Simulation summary

RPBE//rev-vdW-DF2 gives the reaction Ru(C6H6)(chd)* → Ru(cyclo[CCHCHCHCHCH])(chd)* + H* on Ru(0001) precovered with 5.0 O per nm² (1.59 nm² cell, chd: 1,3-cyclohexadiene) an energy of the transition state less that on the clean surface, both relative to the gas of 0.17 eV.